An O atom (bonded to 2 In and 2 Zn; 3.28 Å from the defect) at an O vacancy holding one H (charge -1; as H on metal; the missing O was bonded to 1 In and 3 Zn; nearest metals Zn at 1.8 Å, Zn at 2.1 Å, In at 2.2 Å, Zn at 2.4 Å and Zn at 3.3 Å) in a-In-Zn-O (cation ratio In:Zn = 1:1) was studied in HSE06 on r2SCAN geometries (remark: such values missed their lab check; a learned potential made the glass; it may ionize in a larger cell; metals trap two of the electrons, and in HSE06 such forms are almost never as stable as charge +1), where its quadrupole coupling C_Q of ¹⁷O equals 1.59 MHz.

Within DFT-HSE06, an O vacancy with added H near the interface of SiO2 on Si(001) (model 2) (Si side of interface 1, d = 0.8 Å) (remark: one site in one model; the passivant doesn't stay bonded at the defect; this method missed its lab check) is found to have an isotropic Si-29 hyperfine coupling of the atom with the most spin (charge state 0) of -283.2 MHz.

Within CCSD(T)//ωB97X-D3(BJ), the abstraction reaction SiH2(CH3)2 + Br → SiH(CH3)2 + HBr in the gas phase is found to have a reaction enthalpy at 298 K of 26.5 kJ/mol.

Within RPBE//rev-vdW-DF2, alpha-AlF3 (#167) (remark: not checked against measurements) is found to have a harmonic free energy of formation at 200 °C (from solid Al and F2 gas at 1 bar) of -3.029 eV/atom, a harmonic free energy of formation at 300 °C (from solid Al and F2 gas at 1 bar) of -2.963 eV/atom and a harmonic free energy of formation at 400 °C (from solid Al and F2 gas at 1 bar) of -2.897 eV/atom.

MoO2Cl2 adsorbed on a full inhibitor layer of butanethiol (bound by BuSH + OH* → C4H9S* + H2O; 5.2 per nm²), less one molecule per cell, on amorphous InGaZnO4 with 6.9×10¹⁴ OH/cm² (lateral cell area 1.16 nm², under 10 Pa of gas) was studied in transition-state theory on rev-vdW-DF2//r2SCAN+rVV10 (remark: not checked against measurements; one patch of a glass that a learned potential made; the slab has a lower form; with estimated vibrations), where its log10 of the equilibrium fractional coverage by the intact molecule, ignoring reactions (400 °C) equals -10.7.

A Vac_{Si}-Li_{i} pair in diamond cubic Si (#227) (total magnetic moment 3 μB for q = 0 and 2 μB for q = -1) was studied in DFT-HSE06 (remark: the spin is unsure; such values missed their lab check), where its emission width at 0 K (hole capture at charge -1) equals 0.13 eV.

Within harmonic transition-state theory on rev-vdW-DF2, SiCl2I* decomposition to SiClI* + Cl* on the Si termination of C49-TiSi2(021) in the a < c < b cell setting (remark: this method missed its lab check on barriers; the barrier may be far too high, as the path may not begin at the reactant's lowest pose) is found to have a log10 of the backward rate constant in s⁻¹ (300 °C, per site at unit coverages) of 2.7.

nitrogen substituting for oxygen in amorphous indium zinc oxide with In:Zn = 5:1 (average over sites) was studied in DFT-r2SCAN (remark: a learned potential made the glass; not checked against measurements, and a related check on crystals missed), where its transition level above valence band (+1/-1) equals 0.87 eV.

Within RPBE//rev-vdW-DF2, the reaction Ru(dmbd)(CO)3* → Ru(dmbd)(CO)2* + CO* on Ru(0001) (dmbd: 2,3-dimethylbutadiene) (remark: this method puts whole depositions too far uphill; a ligand is bound by another atom than usual) is found to have a reaction energy (each species adsorbed separately) of -0.95 eV.

Within RPBE at r2SCAN's lattice, O_{i} in m-HfO2 (charge +2, C1 symmetry, atom: the defect's O, with 2 O and 2 Hf as neighbours) is found to have a single-atom (Einstein) wavenumber (stiffest axis, with all other atoms held) of 579 cm-1.

Within RPBE//rev-vdW-DF2, the surface step CH3C(CH3)O* + O* → CH3C(CH2)O* + OH* on the (111) face of copper (remark: not checked against measurements) is found to have a reaction energy (each species adsorbed separately) of 0.26 eV.

Within r2SCAN-D4//ωB97X-D3(BJ), the gas-phase ligand exchange Rh(acac)(cod) + Si2H6 → RhH(cod) + CH3C(O)CHC(CH3)OSiH2SiH3 (acac: acetylacetonate, cod: 1,5-cyclooctadiene) (remark: not checked against measurements; the saddle lies below the separated products) is found to have an activation enthalpy at 298 K (from separated reactants, singlet path) of 74.8 kJ/mol.